First-principles data

formula	theory	remark	ΔE_dimerization per dimer (negative if bound) [eV]
gaseous InCl3	rev-vdW-DF2//r2SCAN+rVV10	only r2SCAN+rVV10 has a lab check's verdict	-1.16
gaseous GaFI2	RPBE//r2SCAN+rVV10	only r2SCAN+rVV10 has a lab check's verdict	-0.86
gaseous AlF(C2H5)2	rev-vdW-DF2//r2SCAN+rVV10	only r2SCAN+rVV10 has a lab check's verdict	-1.75